First-principles data

[r2SCAN] Si [Fd-3m], Sb substituting for Si at the 90° Shockley partial, Burgers vector 1/6⟨112⟩, line along ⟨110⟩, glide plane (111), core structure: glide set, with the single-period reconstruction, one defect per 15.4 Å of line (remark: this method missed its lab check): defect–dislocation binding energy at E_F = E_V + 0.08 eV, positive for attraction = 0.30 eV, defect–dislocation binding energy at E_F = E_V + 0.59 eV, positive for attraction = 0.36 eV
[r2SCAN] amorphous In-Ga-Zn-O (In:Ga:Zn = 1:1:2), O atom (bonded to 1 In and 3 Zn; 3.31 Å from the defect) at interstitial H (charge +1; as a hydroxyl; nearest metals In at 2.5 Å, Zn at 2.5 Å, In at 2.7 Å, In at 2.7 Å and Zn at 2.7 Å) (remark: not checked against measurements; a learned potential made the glass; without the cell's charged background, about 0.2 eV higher per unit of positive charge; with the core hole its sign may differ): O 1s XPS binding energy shift (initial-state approximation) referenced to the mean of all O sites in the defect-free film = 0.49 eV, ΔE_B(O 1s, initial state) with respect to the same site in the defect-free cell = 0.12 eV
[PBEsol ΔSCF on r²SCAN+rVV10 geometries] bare Ru(0001), F atom (bonded to C; F-C 1.35 Å; one of 3 alike) of intact adsorbed hexafluoroacetylacetone (enol), coverage 0.99 per nm² (remark: its lab check passed, but had no case like this): fluorine 1s electron binding energy below the Fermi level after calibration against a single experimental peak = 687.07 eV
[LAK] N replacing O in the TiN(001)/m-HfO2(010)/TiN(001) stack with 3.7 additional O per square nanometre, 2.1 Å from the electrode's outer plane at interface 1, at a site bonded to 2 Hf + 1 Ti, 9.4×10¹³ per cm² (remark: one site in one model; not checked against measurements): E_f at the electrode's E_F (N2 and O2 molecule references) = 3.38 eV
[r²SCAN+rVV10] hydrogenated amorphous silicon carbonitride (SiCN:H) with 39% H (modelled as Si36N22C28H54), reaction Si-C + H2 → Si-H + H-C of one molecule with one Si-C bond, at one 1.92 Å bond picked as typical, with the attacked Si bonded to 2 N and 2 C, and the leaving C to 4 Si at angles of 98°, 106° and 108° to the bond, with the molecule beside it, before it reacts (remark: the glass is a bond-switching model): Si(attacked)–C(leaving) distance = 1.92 angstrom, Si–H attack distance (target atom to the attacking atom of the molecule) = 5.80 angstrom, distance between the molecule's attacking and transferred hydrogen atoms = 0.75 angstrom, C(leaving)–H(transferred) distance = 6.71 angstrom
[B2GP-PLYP-D3(BJ)//ωB97X-D3(BJ)] the gas-phase dissociative ionization e⁻ + CH2=CMeCOOMe → CH3C(CH2)CO⁺ + OCH3 + 2 e⁻, parent molecule: methyl methacrylate (remark: this method's mean absolute error is over its lab check's limit): thermochemical threshold at 0 K = 10.78 eV
[r2SCAN] β-Ga2O3 [C2/m], C at the O position, on the O site with 3 Ga neighbours at a mean 1.87 Å, net spin 0 μB at charge 0 and 1 μB at charge -1 (remark: from an extrapolated curve; such values missed their lab check): Franck–Condon relaxation energy in charge state -1 after a vertical transition from charge state 0 = 2.31 eV
[r2SCAN] Nb-doped Σ9 (221)[1-10] symmetric tilt grain boundary in bcc Mo, one solute atom per 0.89 nm² (remark: not checked against measurements): E(solute at its most stable site on either fracture surface) − E(solute on a substitutional site in bulk Mo) = -0.20 eV
[transition-state theory on r²SCAN-D4//PBE0-D3(BJ) with Lindemann falloff] gas-phase reaction Zr(N(CH3)2)4 → Zr(CH3NCH2)(N(CH3)2)2 + HN(CH3)2 (remark: the same calculation in ωB97M-V missed its lab check on main-group rates; the saddle lies below the separated products): upper bound on the rate constant as log10(k/s⁻¹), 300 °C, 100 Pa N2 = -2.7
[r²SCAN+rVV10] amorphous Al2O3 with 7.2 OH/nm², bis(ethylbenzene)molybdenum adsorbed, 2.22 nm² cell (remark: one patch of a glass that a learned potential made; the slab has a lower form): change in the surface-normal dipole moment per cell on adsorption, positive if its positive end is on the vacuum side = 0.09 e Å, zero-point energy correction to the adsorption energy = 0.03 eV, entropy change on adsorption (harmonic approximation, 250 °C, 1 bar) = -197 J/(mol K)
[detailed balance with unit sticking on RPBE//rev-vdW-DF2] Ni(tmeda)Cl2 adsorbed on Ni/Si-terminated NiSi(010) (axes b < a < c), tmeda: tetramethylethylenediamine (remark: the same calculation in rev-vdW-DF2 missed its lab check on binding energies; may be bound too weakly, as this method favours another spin; some starts fell apart, so it may be short-lived): log10(k_des/s⁻¹) at 200 °C = 6.7, log10(k_des/s⁻¹) at 300 °C = 8.6, log10(k_des/s⁻¹) at 400 °C = 9.9
[HSE06] 4H-SiC [P63mc], F on C's site next to a vacancy of Si, in its lowest form at each charge (remark: its two charges lie on unlike sites or axes; not checked against measurements): transition level ε(0/+) measured from the VBM = 1.74 eV, pressure coefficient of the (+1/0) transition level relative to the valence band maximum = 3 meV/GPa, d(E_C − E_T)/dp, +1/0 level = -1 meV/GPa
[vdW-DF2] SiCl4 adsorbed on TiN(111) with a full monolayer of NH at the next N lattice sites, coverage 1.08 per nm², intact (remark: not checked against measurements; an idealized termination): adsorption energy, defined as E(adsorbate/surface) − E(surface) − E(free adsorbate) = -0.40 eV
[HSE06-D3(BJ)//r²SCAN+rVV10] methylated a-SiO2 (SiOCH model) with 2.8 Si-CH3 and 1.4 OH per nm², reaction OH* + EtSH → SEt* + H2O (EtSH = ethanethiol), 1.45 nm² cell (remark: not checked against measurements; one patch of a glass that a learned potential made; the slab may have a lower form): E(adsorbed products) − E(separated reactants) = -0.07 eV, overall energy change of reaction from isolated reactants to isolated products = 0.25 eV, desorption energy of the gaseous by-product = 0.32 eV
[r²SCAN+rVV10] Na adatom on substrate-free graphene with a 5/7-ring tilt grain boundary of misorientation 21.8° (remark: not checked against measurements): permeation barrier across the sheet, referenced to the landing site = 9.93 eV
[HISS] N on O's site in amorphous Ga-Zn oxide (Ga:Zn = 5:1), at an O site originally bonded to Ga at 1.84 Å, Ga at 1.86 Å, Zn at 2.03 Å, Fermi level at the conduction band minimum, against ½N2 and ½O2 (remark: a learned potential made the glass; not checked against measurements, and a related check on crystals missed; a single hole may be bound too weakly; one site in one model): formation energy in charge state 0 = 4.71 eV